CaFe₃Ti₄O₁₂ (Im3̄, No. 204), (211) slab, outermost layer O, subsurface O and Fe₂Ti₂O₂, from the bulk band edges; r²SCAN+U; EA 3.34 eV
Ag2ZnSiO4 (I-4), (110) surface, ending in half a plane of AgZn over O, from the bulk band edges; DFT (r2SCAN); EA 4.95 eV